Simulation summary

compound; case; method; remark; surface-normal component of the infrared intensity per cell [km/mol]
hydroxylated α-cristobalite SiO2(101) (single silanols, 4.9 OH/nm²); band of the bend of OH bonded to Ru and Si (one mode per cell) at the reacting site before the step O-Ru(C5H5)* + HCOOH → O-Ru(O2CH)* + CpH (earlier: RuCp2 binds at O-H and loses Cp as CpH), 1.6 nm² surface cell; r2SCAN+rVV10; not checked against measurements; 5.6